We ran r2SCAN on Na₂Sb₅O₁₂ (R3, #146) and found that its bulk modulus is 88 GPa.

When Si₆P (Pnma, #62) (start: r²SCAN) is calculated with G0W0 from r²SCAN, the lifetime of electrons at 2 eV by G0W0 is 5.2 fs, the inelastic mean free path of electrons at 2 eV by G0W0 is 3.2 nm, the lifetime of holes at 2 eV by G0W0 is 26.2 fs, the inelastic mean free path of holes at 2 eV by G0W0 is 13.0 nm and the inelastic mean free path of electrons at 5 eV by G0W0 is 1.9 nm.

When Ti₆PdSr₁₈Ge₂O₃₆ (Fmmm, #69) is calculated with r2SCAN, the volume is 13.5 Å³ per atom.

When the (111) surface of Hf2N (P42/mnm) is calculated with r2SCAN, the surface energy is 2.19 J/m².

When SnB4S7 (Pmn21) is calculated with DD-RSH-CAM with spin-orbit coupling, the computed band gap is 3.16 eV.

When the (213̄2) facet of thulium lead germanide (Tm₅Pb₃Ge) (P6₃/mcm, #193) is calculated with PBEsol, the surface energy is 1.20 J/m².

When strontium platinum iridium oxide (SrPtIr₂O₆) (Cmmm, #65) is calculated with r2SCAN, the density is 10.40 g/cm³, the cohesive energy is 5.18 eV/atom and the states at Fermi level is 0.531 per eV per atom.

When calcium oxide (CaO) is calculated with r2SCAN, the net magnetic moment is 0.00 μB per atom.

We ran r2SCAN on the (101) facet of silver beryllium sulfide (Ag₂Be₁₇S₁₈) (P4̄m2, #115) and found that its surface energy is 0.71 J/m².

We ran HSE06 on B2 AgCl and found that its computed least direct gap is 3.68 eV. Measurements on AgCl (phase not stated) find a smallest direct gap of 5.46 eV (4.2 K, exciton peak plus binding energy, optical absorption).

We ran HSEsol on Ta₂SrSi₄O₁₄ (Amm2, #38) and found that its net magnetic moment is 0.00 μB per atom.

When magnesium scandium nitride (MgSc₄N₄) (I4/mmm, #139) is calculated with r2SCAN, the shear modulus is 131 GPa and the Young's modulus is 309 GPa.